Simulation summary

Formula & Case & Functional & Remark & Lower limit of log10 of the uptake rate on W(110) over that on SiO2 (250 °C) & Lower limit of log10 of the uptake rate on W(110) over that on SiO2 (350 °C) & Upper limit of log10 of the uptake rate on W(110) over that on SiO2 (250 °C) & Upper limit of log10 of the uptake rate on W(110) over that on SiO2 (350 °C) \\
\hline
bare W(110) versus amorphous SiO2 with 4.1 OH per nm² & initial uptake of tricarbonyl(trimethylenemethane)ruthenium after the inhibitor 3-hexyne (100 Pa; a layer with a one-molecule gap in each cell wherever it stays), precursor at 10 Pa & transition-state theory on optB88-vdW//r²SCAN+rVV10 (no better than guessing on published processes) & r2SCAN+rVV10 missed its lab check on sticking probabilities; first steps on ideal surfaces, not a film's selectivity; one patch of a glass that a learned potential made; the limits are for a further step that takes 1 s or no time; the reference surface relaxed to a lower form; the slab has a lower form; this approach missed its lab check on selectivity; uptake on W(110) is rough & -0.8 & -0.9 & 1.4 & 3.0 \\